Q: What does r²SCAN give for Bi2MgO6 (P42/mnm)?
A: The lattice thermal conductivity in its best direction at 300 K by the Boltzmann equation in r2SCAN is 13.31 W/(m K), the free path beyond which half of the heat is carried at 300 K by the Boltzmann equation in r2SCAN is 75.4 nm, the mean lattice thermal conductivity with one isotope of each element at 300 K by the Boltzmann equation in r2SCAN is 13.24 W/(m K) and the share of the heat-carrying phonons' scattering that is by four-phonon collisions at 300 K by the Boltzmann equation in r2SCAN is 5 %.

Task: estimate the r²SCAN result for Cs3CuTiSe4 (P2/c) (temperature: 300).
Answer: lattice thermal conductivity in its best direction at 300 K by the Boltzmann equation in r2SCAN 0.50 W/(m K), lattice thermal conductivity in its worst direction at 300 K by the Boltzmann equation in r2SCAN 0.19 W/(m K), ratio of the best direction's lattice thermal conductivity to the worst's at 300 K by the Boltzmann equation in r2SCAN 2.58, mean lattice thermal conductivity with one isotope of each element at 300 K by the Boltzmann equation in r2SCAN 0.34 W/(m K), mean width of the phonons, as a share of their frequency, in r2SCAN at 300 K 6.2 % and share of the lattice thermal conductivity that is tunnelling between modes in r2SCAN at 300 K 30 %